Within r2SCAN with a full core hole, an O atom (neighbours In at 2.08 Å (which has 5 O), In at 2.18 Å (5 O), In at 2.24 Å (6 O), In at 2.53 Å (6 O); 1.98 Å from the defect) at an O vacancy (charge +2; the missing O was bonded to 3 In; nearest metals In at 2.0 Å, In at 2.0 Å, In at 2.2 Å, In at 3.4 Å and In at 3.4 Å) in amorphous indium zinc oxide with an atomic In:Zn ratio of 2:1 (remark: such values missed their lab check; a learned potential made the glass) is found to have a shift of the onset of the O K-edge absorption (relative to the same atom without the defect) of 0.04 eV and a shift of the centroid of the O K-edge absorption (relative to the same atom without the defect) of -0.39 eV.
Within harmonic transition-state theory on RPBE//rev-vdW-DF2, the reaction SiN(CH3)2* → N(CH3)2* + Si* on Co/Si-terminated CoSi2(110) is found to have a log10 of the forward rate constant in s⁻¹ (200 °C) of -3.3, a log10 of the forward rate constant in s⁻¹ (300 °C) of -0.7, a log10 of the forward rate constant in s⁻¹ (400 °C) of 1.1 and a log10 of the backward rate constant in s⁻¹ (300 °C, per site at unit coverages) of 5.2.
gaseous Ru(EtCp)Me(CO)2 (name: dicarbonyl(ethylcyclopentadienyl)(methyl)ruthenium) was studied in G0W0@ωB97X-D3(BJ)//ωB97X-D3(BJ) (remark: not checked against measurements), where its binding energy of occupied level 19 (counted from the highest, with levels of like energy grouped) equals 17.2 eV, its binding energy of occupied level 20 (counted from the highest, with levels of like energy grouped) equals 18.1 eV, its binding energy of occupied level 21 (counted from the highest, with levels of like energy grouped) equals 18.4 eV, its binding energy of occupied level 22 (counted from the highest, with levels of like energy grouped) equals 18.5 eV, its binding energy of occupied level 23 (counted from the highest, with levels of like energy grouped) equals 20.9 eV and its binding energy of occupied level 24 (counted from the highest, with levels of like energy grouped) equals 22.8 eV.
Within GGA-PBEsol, LuCu2 (No. 74) (remark: not checked against measurements) is found to have a squared Drude plasma energy (along a) of 35.5 eV², a squared Drude plasma energy (along b) of 19.0 eV² and a squared Drude plasma energy (along c) of 16.9 eV².
Within r2SCAN with semicore states, a Ga atom (bonded to 5 O at 1.86 to 2.09 Å) in amorphous Ga-Zn oxide (Ga:Zn = 2:1) (defect-free, quenched sample 6) (remark: such values missed their lab check; a learned potential made the glass) is found to have a quadrupole coupling C_Q of ⁷¹Ga of 23.7 MHz.
The etch step (*Ge)GeCl3 + Cl(g) → *Ge• + GeCl4(g) (Cl• breaking the last Ge-Ge back bond) on Ge(111), with one H on each top Ge atom (1.25 nm² cell) was studied in RPBE//r2SCAN+rVV10 (remark: r2SCAN+rVV10 missed its lab check on barriers; a barrierless path may exist; any barrier to the etchant's arrival is left out; its electronic state is in doubt; semilocal DFT tends to lower or remove radicals' barriers; the saddle covers only a later part of the step; without the halogen atom's spin-orbit coupling), where its transition-state energy (relative to the separated reactants) equals -1.25 eV.
Within rev-vdW-DF2 with spin-orbit coupling, a GaSe-type Ga2SSe homobilayer with Se-terminated inner faces and S-terminated outer faces in AbbA BccB stacking, Ga pairs in the middle of each layer (stacking order: bottom → top, anions: uppercase) (remark: not checked against measurements) is found to have a mean electrostatic potential at the upper layer's atoms minus the lower's of -24.3 mV.
Within optB88-vdW//rev-vdW-DF2, the surface reaction PtF6(ads) + Al(ads) → PtF5(ads) + AlF(ads) on Pt(111) (remark: the same calculation in rev-vdW-DF2 missed its lab check; a lower minimum lies just before the saddle; no saddle was found on the path; the top lies below the separated reactants or products) is found to have an energy of the proposed path's top above the separately adsorbed reactants of -0.30 eV.
A C atom (bonded to 3 H and C) of intact adsorbed butanal on bare Co(0001) (coverage 1.19 per nm²) was studied in r2SCAN ΔSCF on r2SCAN+rVV10 geometries (remark: not checked against measurements), where its initial-state part of the C 1s shift (relative to C bonded to 3 H and C in gaseous butanal, after adding the adsorbate-free surface's work function) equals 0.74 eV.
Within r2SCAN+rVV10, the reaction Ge-Se + H2 → Ge-H + H-Se of one molecule with one Ge-Se bond in glassy GeSe (attack at the Ge of one GeSe3 unit, 2.52 Å bond taken as typical, leaving Se shared by 2 Ge with a bridging angle of 109°) (remark: barely checked against measurements; a learned potential made the glass; probably about 0.2 eV too low, to judge by coupled cluster on molecules; the attacked bond doesn't fully break; includes a lasting rearrangement of the glass) is found to have a transition-state energy (relative to the free gas and the empty glass) of 1.66 eV.
Within ωB97M-V/SMD//B3LYP-D4, the Si–Si bond-breaking reaction in H2O solution between the NH2O⁻ anion and an edge SiF2-Si unit of the H-saturated Si10 cage representing a silicon (100) facet (3 additional explicit water molecules, 1 M etchant, associative mechanism) (remark: this method missed its lab check) is found to have a Gibbs energy barrier at 25 °C (largest rise from the reactants or any minimum reached first) of 31.6 kJ/mol and a log10 of the Eyring rate per bond in s⁻¹ (25 °C, 1 mol/L of etchant) of 7.3.
Within BEEF-vdW on rev-vdW-DF2 geometries, an ordered monolayer of the alcohol C8H18O (R-OH → RO* + H*, R = octyl, H* on a surface anion) on bare rutile SnO2(110) (2.33 molecules per nm², 1 per cell) (remark: not checked against measurements; sensitive to the slab's thickness) is found to have a reaction energy per molecule (from the uncoated surface and the gas, negative if favourable) of -1.94 eV.
The reaction OH* + MeSO3H → O3SMe* + H2O (surface group's replacement) on hydroxylated MgO(111) bearing 13.1 bridging OH groups per nm² (periodic surface cell, 0.91 nm²) was studied in rev-vdW-DF2//r2SCAN+rVV10 (remark: not checked against measurements; a higher saddle may lie on the way; a lower path may exist; the saddle covers only a later part of the step; the saddle covers only part of the step; the saddle may be that of another motion), where its reverse barrier (largest rise from a minimum to a saddle) equals 0.84 eV.
The etch step CH2F2(g) → CH2F (on 1 O) + F (on 2 Ga), with the surface's O-Ga formed (CH2F2 breaking its C-F bond) on uncovered (010) surface of beta-phase Ga2O3 (supercell cross-section 1.37 nm²) was studied in transition-state theory on HSE06-D3(BJ)//r2SCAN+rVV10 (remark: not checked against measurements; the surface is metastable, as it has a lower form), where its log10 of the rate of crossing the barrier in s⁻¹ (from the gas at 1 Torr, per free site, 25 °C) equals -11.0, its log10 of the rate of crossing the barrier in s⁻¹ (from the gas at 1 Torr, per free site, 250 °C) equals -5.8, its log10 of the rate of crossing the barrier in s⁻¹ (from the gas at 1 Torr, per free site, 600 °C) equals -2.9, its log10 of the rate constant of crossing the barrier in s⁻¹ (from the adsorbed state, 25 °C) equals -9.7, its log10 of the rate constant of crossing the barrier in s⁻¹ (from the adsorbed state, 250 °C) equals -0.2 and its log10 of the rate constant of crossing the barrier in s⁻¹ (from the adsorbed state, 600 °C) equals 4.9.
An In atom (with a share of the trapped electrons; neighbours O at 2.10, 2.10, 2.44 and 2.47 Å; nearest metal Ga at 2.66 Å; 1.86 Å from the defect) at an O vacancy (charge 0; the missing O was bonded to 1 In and 2 Ga; nearest metals Ga at 1.6 Å, In at 1.9 Å, Ga at 2.4 Å, Zn at 2.8 Å and In at 3.6 Å) in amorphous In-Ga-Zn oxide (In:Ga:Zn = 1:2:1) was studied in HSE06 on r2SCAN geometries (remark: such values missed their lab check, which had only other elements; a learned potential made the glass), where its quadrupole coupling C_Q of ¹¹⁵In equals 361 MHz and its field-gradient asymmetry η equals 0.82.
Within PBEsol ΔSCF on r2SCAN+rVV10 geometries, a C atom (in C7H5CoO2; bonded to H, 2 C and Co; one of 5 alike) of reacted CoCp(CO)2 (turned into C7H7CoNO2 (with NH2 from the slab, on Hf)) on amine-functionalized monoclinic HfO2(001) bearing 3.8 bridging NH2 and 3.8 bridging OH groups per square nanometer (surface coverage 0.95 nm⁻²) (remark: not checked against measurements; the surface is metastable, as it has a lower form; other products may be lower; less sure, as electrons probably drifted into a level that the hole pulls down) is found to have a core-level C 1s binding-energy shift (relative to C bonded to H, 2 C and Co in gaseous CoCp(CO)2) of -1.84 eV.
Within r2SCAN+rVV10 + harmonic transition-state theory on rescaled rev-vdW-DF2 geometries and vibrations, S out-diffusion at the Ti(0001) surface (sulfur at 1.9 atoms per nm², moving from its lowest energy minimum at depths of 2.15 to 4.3 Å to its lowest at depths up to 2.15 Å) (remark: not checked against measurements; magnetic, but relaxed without spin) is found to have a log10 of the rate constant in s⁻¹ (200 °C) of -5.5, a log10 of the rate constant in s⁻¹ (300 °C) of -2.3 and a log10 of the rate constant in s⁻¹ (400 °C) of 0.0.
Within HSE, a substitutional C impurity at the Zr site in zircon-type ZrSiO4 is found to have a distance from the C atom to its nearest neighbour, O (charge +4) of 1.27 Å, a displacement of the C atom from the lattice site (charge +4) of 1.50 Å, a distance from the C atom to its nearest neighbour, O (charge +3) of 1.27 Å, a displacement of the C atom from the lattice site (charge +3) of 1.54 Å, a distance from the C atom to its nearest neighbour, O (charge +2) of 1.28 Å and a displacement of the C atom from the lattice site (charge +2) of 1.48 Å.
Ga-N bond breaking by F⁻(aq) in GaN modeled as a Ga(NH2)2(NH3)-NHGa(NH2)2(NH3) cluster (microsolvated by 3 extra waters, 1 mol/L etchant, metal binds the entering ligand first) was studied in ωB97M-V/C-PCM//B3LYP-D4 (remark: this method missed its lab check; the change with temperature is unreliable; the metal has fewer neighbors than in many solids, so may react far more easily than its film; the metal may hold too few waters; ωB97M-V's barriers on metals are below measured ones; forms with a further bridge, which can be much lower, were left out), where its log10 of the Eyring rate per bond in s⁻¹ (80 °C, 1 mol/L of etchant) equals 5.0.
the gas-phase oxidative addition Ru(cymene) + CH4 → RuH(cymene)(CH3) (cymene: p-cymene) was studied in ωB97X-D3(BJ) (ωB97X-V for some structures), where its reaction entropy at 298 K and 1 bar equals -156.3 J/(mol K) and its zero-point contribution to the reaction enthalpy equals 3.0 kJ/mol.
The Si-vacancy pair (Si_As–V_Ga) in ZB gallium(III) arsenide (total magnetization (μB): 0 for q = 0, 1 for q = -1) was studied in DD-r2SCAN (remark: it has rearranged away from the named sites; the same atoms are lower as another defect; one charge is never the lowest (negative U); one vibration describes it poorly; from an extrapolated curve; such values missed their lab check), where its Huang Rhys factor (charge 0, from the geometry of charge -1) equals 25.
the aqueous cleavage of the Ge-O bond of Ge(OH)3-OGe(OH)3 (a cluster model of GeO2) by HF2⁻ (2 further explicit waters, etchant at 1 mol/L, associative path) was studied in PBE0-D3(BJ)/SMD//B3LYP-D4 (remark: this method missed its lab check; the change with temperature is unreliable), where its log10 of the Eyring rate per bond in s⁻¹ (80 °C, 1 mol/L of etchant) equals 8.9.
Within HSE06 on r2SCAN geometries, an O atom (bonded to 2 In, 1 Ga and 1 Zn; 2.88 Å from the defect) at interstitial H (charge +1; as a hydroxyl; nearest metals In at 2.5 Å, In at 2.5 Å, In at 2.7 Å, Zn at 3.0 Å and In at 3.3 Å) in amorphous In-Ga-Zn oxide (In:Ga:Zn = 2:1:2) (remark: such values missed their lab check; a learned potential made the glass) is found to have a quadrupole coupling C_Q of ¹⁷O of -2.68 MHz.
the dissociation of adsorbed AlI3 into adsorbed AlI2 and I on Al/Ni-terminated NiAl(110) with 7.5 preadsorbed Cl atoms per nm² (cell cross-section 0.94 nm^2) was studied in harmonic transition-state theory on rev-vdW-DF2 (remark: this method missed its lab check on clean surfaces' barriers; it may split as it lands; the saddle has no imaginary mode on a rigid slab; may be too fast, as any rise to the separated fragments isn't counted), where its log10 of the forward rate constant in s⁻¹ (200 °C) equals 8.1, its log10 of the forward rate constant in s⁻¹ (300 °C) equals 8.8 and its log10 of the forward rate constant in s⁻¹ (400 °C) equals 9.4.